Simulation summary

TaNbO3 (Cm); DFT (PBEsol); calculated band gap: 0.00 eV
FeSi-type OsSi (P213), (001) surface, 4.7 Å film; DFT (PBEsol); mean distance to the nearest neighbour: 2.423 Å; distance between the film's outermost nuclei: 3.377 Å; shortest distance between two atoms: 2.393 Å
Cd$_{3}$SSe$_{2}$ (I$\bar{4}$m2, no. 119); DFT (PBE); formation energy: -0.64 eV per atom
SnIrO$_{4}$ (I4$_{1}$md, no. 109), neutral tin-on-iridium antisite, 24 atoms per supercell; DFT (PBEsol); density of states within about 0.4 eV of the Fermi level: 0.323 states/eV per atom